| Crystal | Space group | Functional | Bulk modulus [GPa] |
|---|---|---|---|
| Sr2AgO2I | R-3m, no. 166 | PET-MAD-S 1.6 (machine-learned potential) | 50 |